Calculated properties

| compound | case | theory | remark | result |
|---|---|---|---|---|
| bare a-Al2O3 | reaction Hf(NEtMe)4 → Hf(NEtMe)3* + NEtMe* (Hf(NEtMe)4 = tetrakis(ethylmethylamido)hafnium), at a gas pressure of 10 Pa, in a 1.11 nm² simulation cell | transition-state theory on rev-vdW-DF2//r2SCAN+rVV10 | this method missed its lab check on sticking probabilities; an unconfirmed saddle; crowded by its periodic images; one patch of a glass that a learned potential made; with estimated vibrations | decadic logarithm of the reverse reaction rate constant, k in s⁻¹, at 250 °C 12.3 |
| clean W(110) surface | reaction Mo(cht)(CO)3 → C10H7MoO3* + H* (by C-H scission; Mo(cht)(CO)3 = tricarbonyl(cycloheptatriene)molybdenum), at a gas pressure of 10 Pa, in a 1.13 nm² simulation cell | transition-state theory on r2SCAN+rVV10 | this method missed its lab check on sticking probabilities | decadic logarithm of the reverse reaction rate constant, k in s⁻¹, at 250 °C 2.3; log10 of the probability of reaction per gas-surface collision at 250 °C 0.0 |